Simulation summary

crystal	symmetry	functional	incompressibility [GPa]	measured
K3PO4 (TKP)	Pnma	DFT (r2SCAN)	43	-
Fe(H2PO4)2·2H2O	P2_1/c	r2SCAN+U+rVV10	50	-
CaNi2O4	P2/c	r2SCAN+U	138	-
Zr3GeAs2	Immm	DFT (r2SCAN)	123	-
V-W-Ir compound VW2Ir3	Pmmm	DFT (r2SCAN)	339	-
Y-Hf-Pd compound YHfPd2	P4/mmm	DFT (r2SCAN)	118	-
SrB2S4	Cccm	DFT (r2SCAN)	48	-
Sc-Rh-Zn-Al compound Sc4RhZn2Al	R-3m	DFT (r2SCAN)	95	-
SrGeS2	Pm	DFT (r2SCAN)	48	-
Nb-V-Pd compound NbVPd6	P4/mmm	DFT (r2SCAN)	192	-
CsEr2Ag3Te5	Cmcm	r2SCAN+rVV10	40	-
θ-dinickel silicide	P6_3/mmc	DFT (r2SCAN)	228	Ni2Si (orthorhombic Pbnm, Pnma): bulk modulus = 147 GPa (x-ray diffraction)
La4PtPTe2	P2/m	r2SCAN+rVV10	64	-
Sc-Pt-Cu-Ag compound Sc4PtCu2Ag	R-3m	DFT (r2SCAN)	106	-
Zr-In-Sn compound Zr9In2Sn	P4/mmm	DFT (r2SCAN)	102	-
mercury antimonide HgSb2	P-3m1	r2SCAN+rVV10	33	-
Sr5Ag2	C2/c	DFT (r2SCAN)	18	-
strontium silver chromium telluride SrAgCrTe3	P2_1/m	r2SCAN+rVV10	42	-
Ti5Si3N	P6_3/mcm	DFT (r2SCAN)	172	-
double perovskite LiPr2OsO6	-	DFT (r2SCAN)	117	-
Heusler Co2MnGe	-	DFT (r2SCAN)	213	-
silver indium tin sulfide AgIn4SnS8	R3m	DFT (r2SCAN)	68	-
Mn-Fe-Rh compound Mn2FeRh3	P4/mmm	DFT (r2SCAN)	192	-
silver palladium fluoride AgPdF4	C2/m	DFT (r2SCAN)	69	-
Co2Ti3P6TeO24	R3	r2SCAN+U	102	-
lanthanum nickel ruthenium silicide La2Ni3RuSi4	P-4m2	DFT (r2SCAN)	134	-
lanthanum yttrium iridium silicide LaYIr4Si4	P4/mmm	DFT (r2SCAN)	167	-
BaGaGeH	P3m1	DFT (r2SCAN)	49	-
Y8CAs3Te4	R-3m	r2SCAN+rVV10	78	-
Fe3Pd5	P4/mmm	DFT (r2SCAN)	178	-
lanthanum yttrium cobalt phosphide LaYCo4P4	P4/mmm	DFT (r2SCAN)	133	-
Ni-Pd compound Ni13Pd2	P-1	DFT (r2SCAN)	201	-